At the DFT (r2SCAN) level, cubic Na8SnP4 [Fd-3m] shows a specific heat at constant volume at 298 K of 0.716 kJ/(kg K).

According to DFT (r2SCAN), alunite (KAl3(SO4)2(OH)6) has a specific heat at constant volume at 298 K of 0.870 kJ/(kg K).

According to DFT (r2SCAN), NASICON-type CaHf4(PO4)6 has a specific heat at constant volume at 298 K of 0.433 kJ/(kg K).

At the DFT (r2SCAN) level, orthorhombic europium trifluoride shows a specific heat at constant volume at 298 K of 0.418 kJ/(kg K).

At the r2SCAN+rVV10 level, tetragonal ordered Cs2Te0.5Se0.5 [P4/mmm] shows a specific heat at constant volume at 298 K of 0.201 kJ/(kg K).

At the r2SCAN+U level, MgVF4 [Cmmm] shows a specific heat at constant volume at 298 K of 0.812 kJ/(kg K).

According to DFT (r2SCAN), orthorhombic BaSi6N8 [Imm2] has a specific heat at constant volume at 298 K of 0.519 kJ/(kg K).

At the DFT (r2SCAN) level, monoclinic barium magnesium disilicate shows a specific heat at constant volume at 298 K of 0.454 kJ/(kg K).